Computed values

| formula | space group | system | theory | remark | isotropic hyperfine parameter a(⁶⁹Ga) [MHz] | ⁶⁹Ga anisotropic hyperfine parameter b (A∥ = a + 2b) [MHz] |
|---|---|---|---|---|---|---|
| wurtzite GaN | P63mc | vacancy of Ga next to interstitial F, charge +1, spin 3/2, about C3v symmetry, nucleus: Ga with 4 N at 1.94 to 1.95 Å, 3.46 Å from the atom with the most spin, mean of 3 alike | HSE06 | a state with opposed spins is lower; the ground state is unsure; the isotropic part lacks core polarization | -2.35 | 0.21 |